Simulation summary

V_O with OH added near the Si4O5N2/Si(001) interface, 0.3 Å from interface 1 on the amorphous Si4O5N2 side / HSE (remark: one site in one model; a lower structure may be missing; its depth differs with its charge; not checked against measurements) / passivation reaction energy (negative if exothermic) exchanging atoms with H2 molecules and O2 molecules at a Fermi level at mid-gap of Si -3.00 eV / ΔE_pass (from H2O, 1/2 H2 released, EF at Si midgap, negative if exothermic) -0.39 eV
regular Si-Si bond with added H and OH near the interface of SiO2 on Si(001) (model 3), d_int = 1.6 Å (in Si, from interface #1) / r²SCAN (remark: one site in one model; a lower structure may be missing; its depth differs with its charge; not checked against measurements) / passivation reaction energy (negative if exothermic) exchanging atoms with H2 molecules and O2 molecules at a Fermi level at mid-gap of Si -2.82 eV / passivation reaction energy (negative if exothermic) from H2O (Fermi level at mid-gap of Si) -0.33 eV